DFT results

Formula; Space group; System; Method; Remark; Result
Na2YCuI5Br; P1, No. 1; -; DFT-HSE06; -; lowest optical phonon at the zone centre (negative if imaginary) 28.65 cm⁻¹
orthorhombic LaGaO3; Pnma, No. 62; +2.4% shear strain between [100] and [010]; DFT-r2SCAN; -; "mean electronic relative permittivity 4.644; long-wavelength refractive index (mean over directions) 2.155"
MgHg3Te4; P-43m, No. 215; -; DFT-r2SCAN; -; bulk modulus 39 GPa
Sr2Ir2AlSi; P4mm, No. 99; -; DFT-HSE06; -; lowest optical phonon at the zone centre (negative if imaginary) 105.0 cm⁻¹
TlGaPAs; R3m, No. 160; on the lattice of InGaPAs; PBEsol+D3(BJ); -; density of states within about 0.2 eV of the Fermi level 0.033 states/eV per atom
Cs2SeF2Br2Cl2; Fmmm, No. 69; -; rMS-RPBEl; doubtful: the cell and its end members may not have kept one structure; energy of mixing from Cs2SeF2Cl4 and Cs2SeF2Br4 in the I4/mmm structure 1.171 meV/atom
Mn2CoIn; F-43m, No. 216; -1.5% biaxial strain in the (111) plane; HISS; "not the ground state; doubtful"; "energy relative to the unstrained cell 5.150 meV/atom; mean in-plane stress, positive in tension -2.984 GPa"
In3AlAs2Sb2; P3m1; +2% uniaxial strain along [0001], other dimensions held; GAM; -; "energy relative to the unstrained cell 3.185 meV/atom; uniaxial stress, positive in tension 1.579 GPa"